DFT results

Crystal & Space group & Case & Functional & Remark & Electron effective mass [m_e] & lab value \\
\hline
GaAl2N3 & I4/mmm, No. 139 & +3% uniaxial strain along [100] & LDA & - & 0.35 & - \\
cubic BaCl2 & Fm-3m, No. 225 & - & LDA & - & 0.87 & - \\
rock-salt CsBr & - & - & LDA & - & 0.34 & - \\
cristobalite-type BAsO4 & - & at 6 GPa & MS2 & - & 0.62 & - \\
ScAlN2 & P-4m2 & +1.5% biaxial strain in the (100) plane & PBEsol & - & 0.61 & - \\
ferroelectric NaNO2 & - & +0.5% biaxial strain in the (010) plane & GLLB-SC & - & 2.42 & - \\
InAlN2 & P3m1, No. 156 & - & PW91 & - & 0.15 & - \\
La2O2Se & P-3m1 & - & BLYP & doubtful & 0.91 & - \\
CdAlInSe4 & I-4, No. 82 & - & LDA & - & 0.13 & - \\
rock-salt NaF & Fm-3m & -3% uniaxial strain along [110] & PBE+D3 & - & 0.56 & - \\
C & Fd-3m & - & LDA & - & 0.40 & electron mass 0.386 m_e (diamond, single crystal, conductivity, time-resolved cyclotron resonance) \\
hexagonal Li3P & - & +2% biaxial strain in the (11-20) plane & PBEsol & - & 0.29 & - \\
GaAlP2 & P-4m2, No. 115 & +2.4% biaxial strain in the (110) plane & r²SCAN & - & 0.34 & - \\
InP & - & - & LDA & - & 0.04 & electron mass 0.077 m_e (at Γ) \\
CdTe & - & -1.5% biaxial strain in the (110) plane & PBE & - & 0.07 & unstrained CdTe (F-43m): electron mass 0.096 m_e (298 K, density-of-states) \\
zinc-blende BP & F-43m, No. 216 & at 20 GPa & GFN1-xTB (tight binding) & - & 0.50 & BP (zincblende, F-43m) at ambient pressure: electron mass 0.67 m_e (300 K) \\